## interstitial H in amorphous InGaZnO4 of low density (4.75 g/cm³), 168-atom sample no. 3, Fermi level at the conduction band minimum, against ½H2
HISS results
remark: a learned potential made the glass; not checked against measurements
formation energy at the most stable site in charge state +1: -0.92 eV
formation energy at the most stable site in charge state -1 (hydride only at charge -1): -0.25 eV